Q: What does r2SCAN meta-GGA give for NiGe2 (Fm-3m)?
A: The formation energy is -0.11 eV/atom.

Q: What does r²SCAN+U give for monoclinic Fe6O7 (P21/c, monoclinic)?
A: The volume is 10.2 Å³/atom.